DFT results

Within GGA-PBE, GeSiO4 [P21] (+0.75% biaxial strain in the (001) plane) (remark: doubtful) is found to have a hole mass (harmonic mean over directions) of 2.977 m_e. SrB6 [Pm-3m] was studied in GGA-PBE, where its lowest optical phonon at the zone centre (negative if imaginary) equals 157.6 cm⁻¹. Within r2SCAN+D3(BJ), triclinic ordered InSe0.25S0.75 [#1] is found to have a lattice constant a of 6.045 Å, a lattice constant b of 6.054 Å, a lattice constant c of 6.122 Å, a density of 5.359 g/cm³, a mean distance to the nearest neighbour of 2.569 Å and a shortest distance from Se to its first shell of neighbours of 2.659 Å. Within MACE-MPA-0 (machine-learned potential), CdZnTe2 [P3m1] is found to have a volume of 33.2 Å³ per atom. monoclinic TaV2ReS8 [#10] was studied in optB88-vdW, where its density of states within about 0.4 eV of the Fermi level equals 0.641 states/eV per atom. orthorhombic NaC8 [#70] was studied in GGA-PBE, where its formation energy equals -0.10 eV per atom. orthorhombic La2HgPbSi2 [#44] was studied in optB88-vdW (remark: doubtful: it includes the strain energy of another functional's geometry), where its formation energy equals -0.40 eV per atom. rhombohedral In2GeS [#160] was studied in GGA-PBEsol, where its density of states within about 0.2 eV of the Fermi level equals 0.206 states/eV per atom and its mean Fermi velocity equals 3.947 10⁵ m/s.